Calculated properties

At the DFT-PBEsol level, the (11-20) surface plane of trigonal Nb2V2CN3 [#156] (5.8 Å thick) shows a magnetic moment of 0.2 μ_B/atom. At the DFT-PBEsol level, the (100) surface plane of monoclinic Mn4CuO8 [#12] (7.6 Å thick) shows a magnetic moment of 1.0 μ_B/atom. According to DFT-HSE06, B19 TiAu martensite has a magnetic moment of 0.7 μ_B/atom. According to AM05, orthorhombic LaY2IrO7 [#63] has a magnetic moment of 0.2 μ_B/atom. According to DFT-r2SCAN, the (110) surface plane of tetragonal MnCo5 [#123] (5.2 Å thick) has a magnetic moment of 2.2 μ_B/atom. According to DFT-HSE06, the (10-11) surface plane of hexagonal Mn2Te3 [#193] (4.0 Å thick) has a magnetic moment of 1.6 μ_B/atom. According to DFT-PBEsol, a (001)-oriented slab of Co2Pt (approximately 11 Å thick, with Ni on the outermost Co sites) has a magnetic moment of 1.2 μ_B/atom. According to mTASK, tetragonal Fe2CoPt2Ni [#99] has a magnetic moment of 1.7 μ_B/atom.